Computed values

We ran r2SCAN+rVV10 on a freestanding Hf₀.₅Zr₀.₅O₂ membrane with (110) faces and 4 cation layers, derived from the centrosymmetric Pbcn polymorph (indices in the a, b, c = 5.0, 5.7, 5.2 Å setting, Hf/Zr alternating plane by plane, adsorbate-free) (remark: the same calculation in HSE06 missed its lab check; the k-mesh can miss a band edge) and found that its E_vac − E_VBM(bulk) averaged over both surfaces is 6.91 eV.
We ran r2SCAN+rVV10 on an unsupported 5-cation-layer (111) slab cleaved from ferroelectric o-ZrO₂ (Pca21) (P along [001], double-sided H₂O adsorption (1 per face) with 1 H⁺ removed at P+ and re-adsorbed at P−, all per 46 Å² cell) (remark: the same calculation in HSE06 missed its lab check; sensitive to the arrangement of H; the k-mesh can miss a band edge) and found that its IP (bulk VBM, P⁺ surface) is 6.85 eV and its ionization energy from the bulk VBM at the negative polar surface is 6.83 eV.
When a T-phase (P42/nmc) HfO₂ (001) film with 6 layers of metal ions and vacuum on both sides (clean surfaces, biaxial strain ε = -1.5%, indices of the 3.6 × 3.6 × 5.2 Å bulk cell) is calculated with one-shot HSE06 on r2SCAN+rVV10 orbitals and geometries (remark: this method missed its lab check; the k-mesh can miss a band edge), the E_vac − E_VBM(bulk) averaged over both surfaces is 9.02 eV.